Computed values

crystal, symmetry, case, theory, result, expt.
orthorhombic Zr2ZnAl, No. 65, -, DFT (r2SCAN), energy of formation -0.38 eV per atom, -
trigonal FeInIrO6, No. 163, 193Ir Mössbauer resonance, DFT (r2SCAN), isomer shift against Ir metal (Ir) 0.73 mm/s, -
orthorhombic Sb5Se, No. 44, -, r²SCAN+rVV10, nearest neighbours (Sb–Se) 2.60 Å; nearest neighbours (Sb–Sb) 2.91 Å, -
orthorhombic Y2CoNiGe4, No. 38, -, DFT (r2SCAN), mean Bader basin volume (Y) 15.6 Å³; mean Bader basin volume (Co) 14.2 Å³; mean Bader basin volume (Ni) 14.6 Å³; mean Bader basin volume (Ge) 20.1 Å³, -
BaBe2(BO3)2, Fddd, -, r²SCAN shifted to the HSE06 gap, refractive index at 589 nm (along a) 1.64; refractive index at 589 nm (along b) 1.69; refractive index at 589 nm (along c) 1.69, -
tetragonal W2Al5, No. 127, -, DFT (r2SCAN), interband ε2 (3 eV) 11; interband ε2 (5 eV) 14, -
hexagonal Tb8CoGa3, No. 186, -, DFT (r2SCAN), mean Bader charge (Tb) 1.10 e; mean Bader charge (Co) -2.47 e; mean Bader charge (Ga) -2.10 e, -
orthorhombic Sr3Sn2S7, No. 55, -, DFT (r2SCAN), energy above hull 19 meV/atom; cohesive energy 4.20 eV/atom; density 4.05 g/cm³; formation energy with spin-orbit coupling -1.480 eV/atom, Sr3Sn2S7 (orthorhombic): density 4.31 g/cm³ (calculated from X-ray cell)
tetragonal LaPdSn3, No. 107, -, DFT (r2SCAN), states at the Fermi level per eV per atom of its element (La 5d) 0.26; states at the Fermi level per eV per atom of its element (La 4f) 0.12; states at the Fermi level per eV per atom of its element (Pd 4d) 0.096; states at the Fermi level per eV per atom of its element (Sn 5s) 0.043; states at the Fermi level per eV per atom of its element (Sn 5p) 0.18, -
monoclinic Zr2Te3, No. 11, -, r²SCAN+rVV10, colour CIELAB (L*) 66; colour CIELAB (a*) -1; colour CIELAB (b*) -3; colour CIELAB (C*) 3, -
tetragonal Ba2AuZn3In4, No. 115, -, DFT (r2SCAN), interband ε2 (0.5 eV) 53; interband ε2 (0.75 eV) 29; interband ε2 (1 eV) 25; interband ε2 (1.25 eV) 23; interband ε2 (1.5 eV) 25; interband ε2 (2 eV) 16, -
tetragonal NaBa2LaF8, No. 119, -, r²SCAN+SOC, valence spin splitting 2 meV; valence spin splitting coefficient α 0.05 eV Å; conduction spin splitting 12 meV, -